At the r2SCAN+rVV10 level, titanium oxybromide (Pmmn, #59) shows a N(E) within ~0.4 eV of EF of 0.514 states/eV per atom.